Computed values

At the rev-vdW-DF2 level, SiI3N(C(CH3)(NCH(CH3)2))(CH(CH3)2) adsorbed at the NiSi(111) facet with mixed nickel and silicon termination (remark: a lower, chelated state may have been missed) shows a change in zero-point energy upon adsorption of -0.01 eV, a q_ads (Bader) of -0.19 e, an adsorption-induced work function change at a coverage of one adsorbate per 1.54 nm² of -0.96 eV and a wavenumber of the stiffest harmonic adsorbate mode of 3051 1/cm.
At the rev-vdW-DF2 level, Si3H8 adsorbed on Si-terminated ZrSi2(021) (axes c < a < b) (remark: a pose with a barely broken bond is lower; some starts fell apart, so it may be short-lived) shows a change in zero-point energy upon adsorption of 0.02 eV, a q_ads (Bader) of -0.17 e, an adsorption-induced work function change at a coverage of one adsorbate per 0.92 nm² of -0.42 eV and a wavenumber of the stiffest harmonic adsorbate mode of 2162 1/cm.
At the rev-vdW-DF2 level, adsorbed SiCl3CH3 on W(110) shows a change in zero-point energy upon adsorption of 0 eV, a q_ads (Bader) of -0.09 e, an adsorption-induced work function change at a coverage of one adsorbate per 1.14 nm² of -0.81 eV and a wavenumber of the stiffest harmonic adsorbate mode of 3031 1/cm.
According to rev-vdW-DF2, MoF6 surface species on a Mo3Si(110) slab with silicon termination has a change in zero-point energy upon adsorption of -0.03 eV, a q_ads (Bader) of -1.64 e, an adsorption-induced work function change at a coverage of one adsorbate per 1.35 nm² of 0.88 eV and a wavenumber of the stiffest harmonic adsorbate mode of 682 1/cm.
According to rev-vdW-DF2, cyclo[CH2CH2CH2CHCH] adsorbed on the Si-terminated (112) surface of tetragonal MoSi2 has a change in zero-point energy upon adsorption of 0.05 eV, a q_ads (Bader) of -1.14 e, an adsorption-induced work function change at a coverage of one adsorbate per 1.24 nm² of -0.36 eV and a wavenumber of the stiffest harmonic adsorbate mode of 2992 1/cm.
According to rev-vdW-DF2, Al(acac)(CH3)2 on the Al/Rh-terminated RhAl(110) surface (acac: acetylacetonate) has a change in zero-point energy upon adsorption of -0.03 eV, a q_ads (Bader) of -1.19 e, an adsorption-induced work function change at a coverage of one adsorbate per 1.77 nm² of -0.42 eV and a wavenumber of the stiffest harmonic adsorbate mode of 3033 1/cm.
At the rev-vdW-DF2 level, adsorbed CH3 on Ni(111) shows a change in zero-point energy upon adsorption of 0.09 eV, a q_ads (Bader) of -0.28 e, an adsorption-induced work function change at a coverage of one adsorbate per 0.85 nm² of -0.44 eV and a wavenumber of the stiffest harmonic adsorbate mode of 2781 1/cm.
At the rev-vdW-DF2 level, PF3 on Co/Si-terminated CoSi(100) shows a change in zero-point energy upon adsorption of 0.05 eV, a q_ads (Bader) of -0.08 e, an adsorption-induced work function change at a coverage of one adsorbate per 1.17 nm² of 0.27 eV and a wavenumber of the stiffest harmonic adsorbate mode of 813 1/cm.
According to rev-vdW-DF2, Pt(CH3)2(cod) adsorbed on Si-terminated PtSi(011) (axes b < a < c) (cod: 1,5-cyclooctadiene) has a change in zero-point energy upon adsorption of 0 eV, a q_ads (Bader) of -1.10 e, an adsorption-induced work function change at a coverage of one adsorbate per 1.58 nm² of -0.59 eV and a wavenumber of the stiffest harmonic adsorbate mode of 3054 1/cm.
At the rev-vdW-DF2 level, Ir(hfac)(CO)2 adsorbed on Ir(211) (hfac: hexafluoroacetylacetonate) (remark: some starts fell apart, so it may be short-lived) shows a change in zero-point energy upon adsorption of -0.12 eV, a q_ads (Bader) of -0.89 e, an adsorption-induced work function change at a coverage of one adsorbate per 1.82 nm² of 0.39 eV and a wavenumber of the stiffest harmonic adsorbate mode of 3088 1/cm.
According to rev-vdW-DF2, HI adsorbed on Al/Sc-terminated Al3Sc(111) has a change in zero-point energy upon adsorption of 0.02 eV, a q_ads (Bader) of -0.10 e, an adsorption-induced work function change at a coverage of one adsorbate per 1.16 nm² of -0.27 eV and a wavenumber of the stiffest harmonic adsorbate mode of 1930 1/cm.
According to rev-vdW-DF2, IrF4 adspecies on the Si-terminated (011) surface of IrSi (cell axes b < a < c) (remark: some starts fell apart, so it may be short-lived) has a change in zero-point energy upon adsorption of 0.01 eV, a q_ads (Bader) of -1.75 e, an adsorption-induced work function change at a coverage of one adsorbate per 1.57 nm² of 0.36 eV and a wavenumber of the stiffest harmonic adsorbate mode of 558 1/cm.
At the rev-vdW-DF2 level, CH3NH2 adsorbed on Co(0001) shows a change in zero-point energy upon adsorption of 0.08 eV, a q_ads (Bader) of 0.09 e, an adsorption-induced work function change at a coverage of one adsorbate per 0.85 nm² of -1.12 eV and a wavenumber of the stiffest harmonic adsorbate mode of 3385 1/cm.
At the rev-vdW-DF2 level, chd adsorbed on Ru(10-15) (chd: 1,3-cyclohexadiene) shows a change in zero-point energy upon adsorption of -0.02 eV, a q_ads (Bader) of -0.26 e, an adsorption-induced work function change at a coverage of one adsorbate per 1.35 nm² of -0.50 eV and a wavenumber of the stiffest harmonic adsorbate mode of 3063 1/cm.
According to rev-vdW-DF2, adsorbed POF3 on Rh(111) (remark: some starts fell apart, so it may be short-lived) has a change in zero-point energy upon adsorption of -0.02 eV, a q_ads (Bader) of -0.61 e, an adsorption-induced work function change at a coverage of one adsorbate per 1.01 nm² of 0.63 eV and a wavenumber of the stiffest harmonic adsorbate mode of 838 1/cm.
At the rev-vdW-DF2 level, CH3CHCH2 on N/Ti-terminated TiN(100) shows a change in zero-point energy upon adsorption of 0.03 eV, a q_ads (Bader) of -0.06 e, an adsorption-induced work function change at a coverage of one adsorbate per 1.07 nm² of -0.27 eV and a wavenumber of the stiffest harmonic adsorbate mode of 3129 1/cm.
According to rev-vdW-DF2, MoCp(CO)2(NO) adsorbed on Mo(111) has a change in zero-point energy upon adsorption of -0.14 eV, a q_ads (Bader) of -2.83 e, an adsorption-induced work function change at a coverage of one adsorbate per 1.55 nm² of 0.02 eV and a wavenumber of the stiffest harmonic adsorbate mode of 3175 1/cm.
At the rev-vdW-DF2 level, SiH3OC(CH3)(CHC(CH3)(O)) adsorbed on Si-terminated MnP-type RhSi(011) (axes b < a < c) (remark: a lower, chelated state may have been missed) shows a change in zero-point energy upon adsorption of -0.03 eV, a q_ads (Bader) of -1.34 e, an adsorption-induced work function change at a coverage of one adsorbate per 1.58 nm² of -0.11 eV and a wavenumber of the stiffest harmonic adsorbate mode of 3077 1/cm.
At the rev-vdW-DF2 level, EtCpH adsorbed on Al/Ir-terminated IrAl(110) (EtCpH: 1-ethylcyclopentadiene) shows a change in zero-point energy upon adsorption of 0.04 eV, a q_ads (Bader) of -0.40 e, an adsorption-induced work function change at a coverage of one adsorbate per 1.02 nm² of -1.04 eV and a wavenumber of the stiffest harmonic adsorbate mode of 3065 1/cm.
At the rev-vdW-DF2 level, AlH(CH3)I surface species on an Al3Ti(110) slab with aluminum termination shows a change in zero-point energy upon adsorption of 0.02 eV, a q_ads (Bader) of -0.98 e, an adsorption-induced work function change at a coverage of one adsorbate per 1.4 nm² of 0.23 eV and a wavenumber of the stiffest harmonic adsorbate mode of 3011 1/cm.
According to rev-vdW-DF2, CH2CHCCH adsorbed on Cu(111) has a change in zero-point energy upon adsorption of 0.02 eV, a q_ads (Bader) of -0.64 e, an adsorption-induced work function change at a coverage of one adsorbate per 0.9 nm² of -0.59 eV and a wavenumber of the stiffest harmonic adsorbate mode of 3125 1/cm.
According to rev-vdW-DF2, C2H6 surface species on a RuAl(100) slab with aluminum termination has a change in zero-point energy upon adsorption of 0.01 eV, a q_ads (Bader) of -0.06 e, an adsorption-induced work function change at a coverage of one adsorbate per 1.07 nm² of -0.11 eV and a wavenumber of the stiffest harmonic adsorbate mode of 3011 1/cm.
According to rev-vdW-DF2, CO adsorbed on Al-terminated γ-TiAl(110) has a change in zero-point energy upon adsorption of 0.05 eV, a q_ads (Bader) of -2.05 e, an adsorption-induced work function change at a coverage of one adsorbate per 1.37 nm² of 0.04 eV and a wavenumber of the stiffest harmonic adsorbate mode of 1150 1/cm.
According to rev-vdW-DF2, AlH(CH3)Cl on Al-terminated θ-CuAl2(001) has a change in zero-point energy upon adsorption of 0.04 eV, an adsorption-induced work function change at a coverage of one adsorbate per 1.46 nm² of 0.04 eV and a wavenumber of the stiffest harmonic adsorbate mode of 3017 1/cm.
According to rev-vdW-DF2, Al(C2H5)Cl2 surface species on an Al3Ta(110) slab with aluminum termination has a change in zero-point energy upon adsorption of 0 eV, a q_ads (Bader) of -0.92 e, an adsorption-induced work function change at a coverage of one adsorbate per 1.4 nm² of 0.28 eV and a wavenumber of the stiffest harmonic adsorbate mode of 2965 1/cm.
According to rev-vdW-DF2, Co(CO)4 adsorbed on Al/Co-terminated CoAl(110) (remark: some starts fell apart, so it may be short-lived) has a change in zero-point energy upon adsorption of 0.02 eV, a q_ads (Bader) of -1.05 e, an adsorption-induced work function change at a coverage of one adsorbate per 0.91 nm² of 0.75 eV and a wavenumber of the stiffest harmonic adsorbate mode of 2021 1/cm.
According to rev-vdW-DF2, SiI3CH2CHCH2 on Ni-terminated δ-Ni2Si(100), axes b < a < c (remark: some starts fell apart, so it may be short-lived) has a change in zero-point energy upon adsorption of 0.01 eV, a q_ads (Bader) of -0.07 e, an adsorption-induced work function change at a coverage of one adsorbate per 1.05 nm² of -0.74 eV and a wavenumber of the stiffest harmonic adsorbate mode of 3086 1/cm.
At the rev-vdW-DF2 level, CH3C(CH3)NH adsorbed on the N-terminated (10-11) surface of ε-TaN shows a change in zero-point energy upon adsorption of 0.01 eV, a q_ads (Bader) of -0.96 e, an adsorption-induced work function change at a coverage of one adsorbate per 1.12 nm² of -0.57 eV and a wavenumber of the stiffest harmonic adsorbate mode of 3281 1/cm.
At the rev-vdW-DF2 level, SiHI3 adsorbed on Si-terminated tetragonal WSi2(112) (remark: a pose with a barely broken bond is lower; some starts fell apart, so it may be short-lived) shows a change in zero-point energy upon adsorption of 0.01 eV, a q_ads (Bader) of 0.01 e, an adsorption-induced work function change at a coverage of one adsorbate per 1.24 nm² of -0.31 eV and a wavenumber of the stiffest harmonic adsorbate mode of 2171 1/cm.
At the rev-vdW-DF2 level, surface-bound cyclo-CH2CH2CH2CH2CH2 on Si-terminated, (210)-oriented TiSi (unit cell with b < c < a) shows a change in zero-point energy upon adsorption of -0.02 eV, a q_ads (Bader) of -0.07 e, an adsorption-induced work function change at a coverage of one adsorbate per 0.97 nm² of -0.42 eV and a wavenumber of the stiffest harmonic adsorbate mode of 3005 1/cm.
At the rev-vdW-DF2 level, CH3CH2CH2CH3 adsorbed on Si/Ti-terminated C54-TiSi2(131) (axes a < b < c) shows a change in zero-point energy upon adsorption of 0.01 eV, a q_ads (Bader) of -0.08 e, an adsorption-induced work function change at a coverage of one adsorbate per 1.11 nm² of -0.70 eV and a wavenumber of the stiffest harmonic adsorbate mode of 3000 1/cm.
At the rev-vdW-DF2 level, cyclo[CH(SiI3)CHCHCHCH]* on Si-terminated NiSi2(111) shows a change in zero-point energy upon adsorption of 0.02 eV, a q_ads (Bader) of -1.00 e, an adsorption-induced work function change at a coverage of one adsorbate per 1.15 nm² of -0.13 eV and a wavenumber of the stiffest harmonic adsorbate mode of 3105 1/cm.